DFT results

When TiNbCN in I41md is calculated with DFT-PBEsol, the resistivity at 300 K is 19.5 μΩ cm.

We ran CHGNet 0.3.0 (machine-learned potential) on ScAlN2 in P4/mmm (-0.5% uniaxial strain along [110]) and found that its volume is 10.1 Å³ per atom.

We ran DFT-PBE on K4HBr3 in Pm-3m (remark: doubtful) and found that its hole mass (harmonic mean over directions) is 8.486 m_e.

We ran DFT-PBEsol on low quartz (silicon dioxide) (+1.2% isotropic strain within the (0001) plane) and found that its energy relative to the unstrained cell is 0.443 meV/atom and its mean in-plane stress, positive in tension is 0.859 GPa.

When W (tungsten) in Im-3m is calculated with DFT-PBEsol, the electron-phonon coupling constant λ is 0.299 and the electrons' mean free path at 300 K is 17.12 nm. When it is measured, the electron–phonon coupling constant is 0.25 (bcc).

We ran DFT-PBEsol on rock-salt NaF in Fm-3m (-1% uniaxial strain along [111]) and found that its calculated band gap is 6.12 eV. When unstrained NaF (Fm-3m) is measured, the band gap is 11.5 eV.

When YTiSn in P4/nmm (same cell size and shape as YTiGe) is calculated with DFT-PBEsol, the resistivity from phonons at 300 K (in the basal plane) is 37.15 μΩ cm, the resistivity from phonons at 300 K (along c) is 125.8 μΩ cm, the electron-phonon coupling constant λ is 0.347 and the electrons' mean free path at 300 K is 3.534 nm.

When Li2CaPbO4 in I-42m is calculated with DFT-PBEsol, the static dielectric constant is 12.2.

We ran DFT-HSE06 on ZnO in F-43m (+1.5% biaxial strain in the (001) plane) and found that its calculated smallest direct gap is 2.315 eV. Measurements on unstrained ZnO (zinc blende, F-43m) find a band gap of 3.27 eV.

When Ga2AlAs3 in I-4m2 is calculated with HSE06@PBE, the calculated smallest direct gap is 1.611 eV.

When MgSr in Pm-3m is calculated with PBEsol+D3(BJ), the calculated band gap is 0.00 eV.

We ran PET-OMat-S (machine-learned potential) on RbIn in Fd-3m and found that its formation energy is 0.01 eV per atom.